## rhombohedral Hg4BeS5 (R3m)
PET-OMat-S (machine-learned potential) results
stiffness matrix element C44: 18.11 GPa
Hill-averaged Poisson ratio: 0.401
polycrystalline longitudinal sound velocity: 3.212 km/s
vt (polycrystal): 1.303 km/s
Debye temperature (elastic): 151.7 K

## rhombohedral RhRuSr8O12 (R-3)
MACE-MPA-0 (machine-learned potential) results
stiffness matrix element C44: 44.78 GPa
Hill-averaged Poisson ratio: 0.292
polycrystalline longitudinal sound velocity: 5.293 km/s
vt (polycrystal): 2.869 km/s
Debye temperature (elastic): 384.7 K

## TiSn2O6 (P-31m)
MACE-MPA-0 (machine-learned potential) results
stiffness matrix element C44: 116.9 GPa
Hill-averaged Poisson ratio: 0.271
polycrystalline longitudinal sound velocity: 6.980 km/s
vt (polycrystal): 3.914 km/s
Debye temperature (elastic): 571.9 K

## trigonal ordered InP0.375Sb0.625 (P3m1)
PET-OMAD-S (machine-learned potential) results
stiffness matrix element C44: 18.37 GPa
Hill-averaged Poisson ratio: 0.310
empirical Vickers hardness estimate: 3.093 GPa
polycrystalline longitudinal sound velocity: 3.701 km/s
vt (polycrystal): 1.942 km/s
Debye temperature (elastic): 205.9 K

## NaAlS2 (I-42d)
PET-OMat-S (machine-learned potential) results
stiffness matrix element C44: 24.16 GPa
Hill-averaged Poisson ratio: 0.346
polycrystalline longitudinal sound velocity: 5.143 km/s
vt (polycrystal): 2.493 km/s
Debye temperature (elastic): 292.5 K

## rhombohedral NiLaO2 (R-3m)
MACE-MPA-0 (machine-learned potential) results
stiffness matrix element C44: 37.74 GPa
Hill-averaged Poisson ratio: 0.339
polycrystalline longitudinal sound velocity: 5.763 km/s
vt (polycrystal): 2.845 km/s
Debye temperature (elastic): 357.1 K

## rhombohedral FeK2Se2O6 (R-3m)
MACE-MPA-0 (machine-learned potential) results
stiffness matrix element C44: 8.14 GPa
Hill-averaged Poisson ratio: 0.356
polycrystalline longitudinal sound velocity: 4.436 km/s
vt (polycrystal): 2.096 km/s
Debye temperature (elastic): 277.2 K

## Ag2AlGaSe4 (I-4)
PET-OMAD-S (machine-learned potential) results
stiffness matrix element C44: 13.36 GPa
Hill-averaged Poisson ratio: 0.388
polycrystalline longitudinal sound velocity: 3.769 km/s
vt (polycrystal): 1.610 km/s
Debye temperature (elastic): 187.4 K